r2SCAN+rVV10 predicts that the (001) surface of BaNd2S4 in Pnma has a surface energy of 0.69 J/m2.
r²SCAN gives AgGaAl2P2S2 in #26 a density of 3.55 g/cm³, an energy above competing phases of 21 meV/atom and a cohesive energy of 3.95 eV/atom.
r²SCAN gives MnScVO4 in #91 a computed least direct gap of 0.33 eV.
r2SCAN+U gives La5W2O12 in #12 a computed least direct gap of 1.07 eV.
r2SCAN+rVV10 gives YI2(01-13) in #164 a work function of 3.28 eV.
GGA-PBEsol predicts that Hf8W2Mo3Re10Zn in #12 has a volume of 17.0 Å³/atom.
r²SCAN gives Pb2Zr11N10 in P-3m1 a volume of 14.1 Å³/atom.
r2SCAN+rVV10 gives SnGe4O(AsO4)6 in #148 a density of 4.01 g/cm³, an energy above competing phases of 29 meV/atom and a cohesive energy of 4.55 eV/atom.
r²SCAN predicts that Co3Pt(100) in #13 (slab: large) has an adsorption energy of O by r2SCAN of 0.67 eV.
r²SCAN gives Mg3Nb2O8 in #14 a magnetic moment of 0.00 μB/atom.
HSE predicts that (H3O)2(N2O5)(NO3)2 in C2 has a computed least direct gap of 5.19 eV.
r²SCAN gives LaMgSiO4F in #15 a shear modulus of 52 GPa and a Young's modulus of 138 GPa.
r2SCAN+rVV10 gives Sc6In2N5 in P63/mmc a density of 5.18 g/cm³, an energy above competing phases of 35 meV/atom, a cohesive energy of 6.01 eV/atom and a states at Fermi level of 0.23 per eV per atom.
r²SCAN gives Ba2Si2Se in #15 a formation energy of -1.09 eV/atom.
r²SCAN gives Pd3Te2 in #63 a formation energy of -0.34 eV/atom.
r²SCAN predicts that S3O7 in P1 has a density of 2.02 g/cm³, an energy above competing phases of 38 meV/atom and a cohesive energy of 3.91 eV/atom.